Q: What does r2SCAN meta-GGA give for the 1/2⟨110⟩{001} edge dislocation in cadmium(II) telluride (F-43m, no. 216) (b = 1/2⟨110⟩, line direction ⟨110⟩, slip plane (001), lowest-energy core found, periodic dislocation dipole, core separation 23 Å) (remark: the same calculation in HSE06 missed its lab check; the cell has little or no gap, so it may not be converged; the crystal between the cell's cores is strongly sheared)?
A: The E_HOMO − E_VBM(bulk) over both dislocation cores, with bulk Eg = 1.17 eV is 0.85 eV and the lowest unoccupied level relative to the bulk VBM (over both cores, bulk band gap 1.17 eV) is 0.94 eV.

Task: estimate the HSE06 hybrid DFT result for interstitial Cl in 4H-SiC (P63mc) (with the pure elements as reservoirs) (remark: a lower state may be missing; not checked against measurements).
Answer: formation energy for EF in the middle of the band gap 8.21 eV, favored charge state for the Fermi level at the gap center 1 e, E_form at the VBM (q = +1) 6.64 eV, E_form at the VBM (q = 0) 9.45 eV and E_form at the VBM (q = -1) 12.36 eV